First-principles data

Calculations on gaseous ReMe3 (name: trimethylrhenium) with binary-encounter-Bethe (BEB) theory on G0W0 levels//ωB97X-D3(BJ) (remark: not checked against measurements) yield a rate coefficient for ionization by electron impact (Maxwell–Boltzmann distribution, k_BT_e = 2 eV) of 1.8e-15 m³/s, a rate coefficient for ionization by electron impact (Maxwell–Boltzmann distribution, k_BT_e = 3 eV) of 8.6e-15 m³/s, a rate coefficient for ionization by electron impact (Maxwell–Boltzmann distribution, k_BT_e = 5 eV) of 3.9e-14 m³/s and a rate coefficient for ionization by electron impact (Maxwell–Boltzmann distribution, k_BT_e = 10 eV) of 1.6e-13 m³/s.

Calculations on gaseous RuCl3 (name: ruthenium trichloride) with binary-encounter-Bethe (BEB) theory on G0W0 levels//ωB97X-D3(BJ) (remark: not checked against measurements) yield a rate coefficient for ionization by electron impact (Maxwell–Boltzmann distribution, k_BT_e = 2 eV) of 3.2e-16 m³/s, a rate coefficient for ionization by electron impact (Maxwell–Boltzmann distribution, k_BT_e = 3 eV) of 3e-15 m³/s, a rate coefficient for ionization by electron impact (Maxwell–Boltzmann distribution, k_BT_e = 5 eV) of 2.1e-14 m³/s and a rate coefficient for ionization by electron impact (Maxwell–Boltzmann distribution, k_BT_e = 10 eV) of 1.1e-13 m³/s.

Calculations on gaseous Si(NH2)(NMe2) (name: amido(dimethylamido)silicon) with binary-encounter-Bethe (BEB) theory on G0W0 levels//ωB97X-D3(BJ) (remark: not checked against measurements) yield a rate coefficient for ionization by electron impact (Maxwell–Boltzmann distribution, k_BT_e = 2 eV) of 7e-16 m³/s, a rate coefficient for ionization by electron impact (Maxwell–Boltzmann distribution, k_BT_e = 3 eV) of 4.5e-15 m³/s, a rate coefficient for ionization by electron impact (Maxwell–Boltzmann distribution, k_BT_e = 5 eV) of 2.5e-14 m³/s and a rate coefficient for ionization by electron impact (Maxwell–Boltzmann distribution, k_BT_e = 10 eV) of 1.1e-13 m³/s.

Calculations on gaseous GeH3(SH) (name: (sulfanyl)germane) with binary-encounter-Bethe (BEB) theory on G0W0 levels//ωB97X-D3(BJ) (remark: not checked against measurements) yield a rate coefficient for ionization by electron impact (Maxwell–Boltzmann distribution, k_BT_e = 2 eV) of 2.9e-16 m³/s, a rate coefficient for ionization by electron impact (Maxwell–Boltzmann distribution, k_BT_e = 3 eV) of 2.4e-15 m³/s, a rate coefficient for ionization by electron impact (Maxwell–Boltzmann distribution, k_BT_e = 5 eV) of 1.5e-14 m³/s and a rate coefficient for ionization by electron impact (Maxwell–Boltzmann distribution, k_BT_e = 10 eV) of 7.3e-14 m³/s.

With binary-encounter-Bethe (BEB) theory on G0W0 levels//ωB97X-D3(BJ), we obtain for gaseous GaH2(OMe) (name: dihydrido(methoxo)gallium) (remark: not checked against measurements) a rate coefficient for ionization by electron impact (Maxwell–Boltzmann distribution, k_BT_e = 2 eV) of 1.7e-16 m³/s, a rate coefficient for ionization by electron impact (Maxwell–Boltzmann distribution, k_BT_e = 3 eV) of 1.5e-15 m³/s, a rate coefficient for ionization by electron impact (Maxwell–Boltzmann distribution, k_BT_e = 5 eV) of 1.1e-14 m³/s and a rate coefficient for ionization by electron impact (Maxwell–Boltzmann distribution, k_BT_e = 10 eV) of 5.7e-14 m³/s.

Calculations on gaseous W(C2Me2)(CO)5 (name: (2-butyne)pentacarbonyltungsten) with binary-encounter-Bethe (BEB) theory on Hartree-Fock orbitals with an ωB97M-V threshold (remark: not checked against measurements) yield a rate coefficient for ionization by electron impact (Maxwell–Boltzmann distribution, k_BT_e = 2 eV) of 1.4e-15 m³/s, a rate coefficient for ionization by electron impact (Maxwell–Boltzmann distribution, k_BT_e = 3 eV) of 7.5e-15 m³/s, a rate coefficient for ionization by electron impact (Maxwell–Boltzmann distribution, k_BT_e = 5 eV) of 3.8e-14 m³/s and a rate coefficient for ionization by electron impact (Maxwell–Boltzmann distribution, k_BT_e = 10 eV) of 1.8e-13 m³/s.